When Al4CoMn3 [P4/mmm, #123] is calculated with MVS (remark: doubtful), the near-Fermi-level density of states (DOS, window half-width ≈ 0.4 eV) is 0.553 states/eV per atom, the spin polarization ratio near the Fermi energy is -23.40 % and the max. atomic spin moment ms is 3.165 Bohr magnetons.

When a two-dimensional structure of HfS2TaTe2 is calculated with r2SCAN+rVV10, the near-Fermi-level density of states (DOS, window half-width ≈ 0.4 eV) is 0.420 states/eV per atom.

When substitutional indium on the silver site in Ag4BaLa3 [P4/mmm, #123] (1 of 16 replaced) is calculated with HSE12s, the near-Fermi-level density of states (DOS, window half-width ≈ 0.4 eV) is 0.768 states/eV per atom.

When D022 TaPd3 [I4/mmm] is calculated with OFR2, the near-Fermi-level density of states (DOS, window half-width ≈ 0.4 eV) is 0.397 states/eV per atom.

When SiSn3Zr5 [P6_3/mcm, #193] is calculated with rMS-RPBEl, the near-Fermi-level density of states (DOS, window half-width ≈ 0.4 eV) is 0.580 states/eV per atom.

We ran DFT (r2SCAN) on Ag3InLa2Zn4 [P-4m2, #115] and found that its near-Fermi-level density of states (DOS, window half-width ≈ 0.4 eV) is 0.650 states/eV per atom.

When Ge substituting for Si in Pd4Si [Fdd2] (25% Ge) is calculated with r2SCAN-L, the near-Fermi-level density of states (DOS, window half-width ≈ 0.4 eV) is 0.467 states/eV per atom.

When Ga7PdY2 [C222, #21] is calculated with DFT (r2SCAN), the near-Fermi-level density of states (DOS, window half-width ≈ 0.4 eV) is 0.285 states/eV per atom.

We ran DFT (PBEsol) on substitutional silicon on the carbon site in CHfN2Zr2 [I4/mmm, #139] (1 of 5 replaced) and found that its near-Fermi-level density of states (DOS, window half-width ≈ 0.4 eV) is 0.281 states/eV per atom.

We ran DFT (r2SCAN) on a neutral scandium-on-zirconium antisite in AgSc2Zr2 [I4/mmm, #139] (25-atom host supercell) and found that its near-Fermi-level density of states (DOS, window half-width ≈ 0.4 eV) is 1.188 states/eV per atom.

We ran hybrid DFT (HSE06) on a neutral nickel-on-vanadium antisite in LaNiP2V [I-4m2, #119] (25-atom host supercell) and found that its near-Fermi-level density of states (DOS, window half-width ≈ 0.4 eV) is 0.315 states/eV per atom, its spin polarization ratio near the Fermi energy is 32.26 %, its net magnetic moment of the simulation cell (spin only) is 5.825 Bohr magnetons and its max. atomic spin moment ms is 1.571 Bohr magnetons.

When substitutional rhodium on the cobalt site in CoPt3 [Pm-3m, #221] (1 of 8 replaced) is calculated with DFT (PBEsol), the near-Fermi-level density of states (DOS, window half-width ≈ 0.4 eV) is 1.334 states/eV per atom, the spin polarization ratio near the Fermi energy is -38.02 % and the max. atomic spin moment ms is 2.005 Bohr magnetons.

We ran r2SCAN+rVV10 on Mo3SSe7Ta [P3m1, #156] and found that its near-Fermi-level density of states (DOS, window half-width ≈ 0.4 eV) is 0.202 states/eV per atom.

We ran DFT (r2SCAN) on CuNi [R-3m, #166] and found that its near-Fermi-level density of states (DOS, window half-width ≈ 0.4 eV) is 0.796 states/eV per atom, its spin polarization ratio near the Fermi energy is -61.24 % and its max. atomic spin moment ms is 0.688 Bohr magnetons.

We ran DFT (r2SCAN) on a neutral palladium-on-titanium antisite in InPdTi [P6_3/mmc, #194] (36-atom host supercell) and found that its near-Fermi-level density of states (DOS, window half-width ≈ 0.4 eV) is 0.640 states/eV per atom.

When a neutral iridium-on-calcium antisite in Ca6IrPdSr2 [Fm-3m, #225] (40-atom host supercell) is calculated with HLE17, the near-Fermi-level density of states (DOS, window half-width ≈ 0.4 eV) is 0.776 states/eV per atom.